- bare Ir(111) versus amorphous Si3N4 with 4.3 NH2 and 4.3 NH per nm², initial uptake of MoF6 with no inhibitor, 10 Pa precursor partial pressure: transition-state theory on optB88-vdW//r2SCAN+rVV10 (no better than guessing on published processes) (remark: r2SCAN+rVV10 missed its lab check on sticking probabilities; first steps on ideal surfaces, not a film's selectivity; one patch of a glass that a learned potential made; the limits are for a further step that takes 1 s or no time; the slab has a lower form; this approach missed its lab check on selectivity; uptake on Ir(111) is rough) lower limit of log_10[R_uptake(Ir(111))/R_uptake(Si3N4)] at 250 °C -14.2, lower limit of log_10[R_uptake(Ir(111))/R_uptake(Si3N4)] at 400 °C -13.2, lower limit of log_10[R_uptake(Ir(111))/R_uptake(Si3N4)] at 550 °C -13.8, upper bound for the uptake rate on Ir(111) relative to that on Si3N4, as log10, at 250 °C -2.3, upper bound for the uptake rate on Ir(111) relative to that on Si3N4, as log10, at 400 °C -1.3, upper bound for the uptake rate on Ir(111) relative to that on Si3N4, as log10, at 550 °C -0.8